{"formula": "Ga₂Se₃S₂", "sg": "Cm", "xc": "PET-OMAD-S (machine-learned potential)", "formation energy [eV/atom]": -0.4}
{"formula": "MnTe₃", "sg": "P2₁/m", "xc": "hybrid DFT (HSE06)", "remark": "doubtful: it includes the strain energy of another functional's geometry", "formation energy [eV/atom]": 0.0}